First-principles data

r2SCAN+rVV10 gives the (311) surface of Ba2BiGaO6 (Fm-3m) a workfunction of 4.2 eV.
r2SCAN+rVV10 gives a CsTe4Y3(01-18) slab (R-3m) a workfunction of 2.7 eV.
r2SCAN gives an IrPt2Ti(111) slab (P4/mmm) a workfunction of 5.3 eV.
r2SCAN gives a Co5Fe4(310) slab (I4/mmm) a workfunction of 4.1 eV.
r2SCAN predicts that the (001) surface of TaNb2O6 (P42/mnm) has a workfunction of 3.2 eV.
r2SCAN gives a HfInRh2(110) slab (I4/mmm) a workfunction of 4.0 eV.
r2SCAN predicts that a L21 AlFe2Ti(210) slab has a workfunction of 4.0 eV.
r2SCAN predicts that an Al2Ca3Y3(411) slab (Im-3m) has a workfunction of 3.0 eV.
r2SCAN gives a GaRu2Sc(112) slab (P4/mmm) a workfunction of 3.9 eV.
PBEsol predicts that a La2Ni2S(0001) slab (R-3m) (no spin) has a workfunction of 4.4 eV.
r2SCAN gives an AlMnZr(110) slab (Cmcm) a workfunction of 3.8 eV.
r2SCAN gives a BeRu3(20-21) slab (P6_3/mmc) a workfunction of 4.9 eV.
LDA gives the (031) surface of La5Sc (Cmcm) a workfunction of 3.3 eV.
r2SCAN predicts that the (20-21) surface of Ba2PdPt (P-3m1) has a workfunction of 2.2 eV.
r2SCAN gives a diiron arsenide(120) slab (Amm2) a workfunction of 4.5 eV.
r2SCAN gives a L12 trinickel aluminide(110) slab a workfunction of 4.3 eV.